Q: What does r²SCAN give for Cs2CuMnI3Cl3 in Fmm2?
A: The net spin moment is 0.40 μ_B/atom.

Q: What does BEEF-vdW give for the point defect V_S⁰ in Sr4SSe3 in No. 13 (supercell size: 32 atoms)?
A: The calculated width of the largest electronic gap close to EF is 1.758 eV and the calculated gap between the highest occupied and lowest unoccupied levels is 0.364 eV.

Task: estimate the PBEsol result for the VNi8 (100) surface in No. 139 (11.1 Å slab).
Answer: specific surface energy 2.87 J m-2

Q: What does r²SCAN give for Ca3PdCu in No. 11?
A: The volume per atom is 25.9 Å³ per atom.

Q: What does PET-MAD-S 1.6 (machine-learned potential) give for the point defect V_Pt⁰ in Fr2PtH4 in No. 139 (28-atom host supercell, chemical potentials taken from the elemental phases)?
A: The E_form is 4.73 eV.

Task: estimate the PET-OMat-S (machine-learned potential) result for Ta12MoW5 in No. 2 (pair in the close arrangement).
Answer: defect–defect interaction energy (negative if attractive) 0.009 eV

Task: estimate the MS-PBEl result for Ag2Cu2Al3 in No. 160.
Answer: N(E) within ~0.4 eV of EF 0.276 states/eV per atom

Q: What does PET-OMAD-S (machine-learned potential) give for the point defect V_Sn⁰ (next to 2 Si and 2 Sn) in Sn3Ge8Si in No. 25 (24-atom host supercell, chemical potentials taken from the elemental phases)?
A: The E_form is 1.55 eV.

Q: What does r²SCAN give for Mn substituting for V (next to 2 Ti, 3 V and 9 W) in Ti2V5W5 in P3m1 (1 in 15)?
A: The lattice constant a is 4.363 Å, the unit-cell edge length c is 10.74 Å, the avg. dopant–NN distance (14 neighbors) is 2.837 Å and the volume change per atom is -0.599 %.

Q: What does HSE06 give for a sheet of Pt2SSe2Te in P21 (2 layers)?
A: The calculated electronic band gap is 1.89 eV.

Task: estimate the SevenNet-l3i5 (machine-learned potential) result for MgHg2ZnS4 in No. 160.
Answer: formation energy per atom -0.59 eV atom⁻¹

Q: What does v2-sregTM give for NdCoSi3 in No. 107?
A: The N(E) within ~0.2 eV of EF is 1.032 states/eV per atom, the spin polarization around the Fermi energy is 69.62 % and the largest local spin magnetic moment μ_spin is 2.922 μ_B.

Task: estimate the MS0 result for the point defect Mg_Si in orthorhombic PtSi in No. 62 (1 out of 16).
Answer: N(E) within ~0.4 eV of EF 0.221 states/eV per atom

Task: estimate the BEEF-vdW result for C substituting for B (site 6 of 8) in Fe5Co3B8 in Pmm2 (6.25% C).
Answer: N(E) within ~0.4 eV of EF 0.680 states/eV per atom, spin polarization around the Fermi energy -26.55 %, total magnetic moment per cell 8.05 μ_B and largest local spin magnetic moment μ_spin 1.312 μ_B

Task: estimate the PBEsol result for Mn3Co5Ni2 in No. 123 (remark: not the ground state).
Answer: net spin moment 0.96 μ_B/atom

Task: estimate the PBEsol result for the point defect Ga_Fe in L12 Fe3Ge (1 out of 24).
Answer: lattice constant a 3.587 Å, avg. dopant–NN distance (12 neighbors) 2.563 Å and volume change per atom 0.174 %